Simulation summary

formula & symmetry & case & functional & remark & K$_{0}$ [GPa] \\
\hline
Sn$_{3}$NiRu$_{2}$ & Cmmm & - & PET-OMat-S (machine-learned potential) & - & 136 \\
MnFe2 & Cmcm & - & MACE-MPA-0 (machine-learned potential) & - & 212 \\
ordered PbGe$_{0.5}$Si$_{0.5}$ & R3m & - & PET-MAD-S 1.6 (machine-learned potential) & - & 45 \\
Cu$_{2}$BeGeSe$_{4}$ & Ama2 & - & MACE-MPA-0 (machine-learned potential) & - & 57 \\
Cu$_{4}$IrW & F-43m & - & PBEsol & - & 253 \\
Heusler Co2FeIn & Fm-3m & - & HSEsol & - & 73 \\
ZnHg$_{3}$Se$_{2}$Te$_{2}$ & R3m & - & PET-OMat-S (machine-learned potential) & - & 39 \\
Zn2SeTe & P3m1 & - & PET-OMAD-S (machine-learned potential) & - & 55 \\
Mg2HgCdSe4 & P3m1 & - & r²SCAN & - & 50 \\
Ga$_{2}$In$_{2}$PAs$_{3}$ & F-43m & - & PET-OMAD-S (machine-learned potential) & - & 60 \\
PtMn$_{5}$ & Pmmm & - & SevenNet-l3i5 (machine-learned potential) & - & 250 \\
CuFeHf$_{2}$ & P4/mmm & - & MACE-MPA-0 (machine-learned potential) & - & 119 \\
FeMnLu$_{3}$Sb$_{3}$O$_{14}$ & R-3m & - & PET-OMat-S (machine-learned potential) & not the ground state & 161 \\
InScTe$_{3}$ & Cmc2$_{1}$ & - & MACE-MPA-0+D3(BJ) (machine-learned potential) & - & 24 \\
AgCu$_{7}$ & Fm-3m & on the lattice of Pd7Ag & GFN1-xTB (tight binding) & - & 47 \\
VZr$_{2}$Hf$_{3}$N$_{6}$ & P3m1 & - & PBEsol & - & 275 \\